Calculations on CsRbLa2O4 [P-6m2] with MACE-MPA-0 (machine-learned potential) yield a mean atomic volume of 20.9 Å^3/atom.
Calculations on Al4AuCa2Pt5 [Cmmm, orthorhombic] with r2SCAN yield a mean atomic volume of 17.9 Å^3/atom.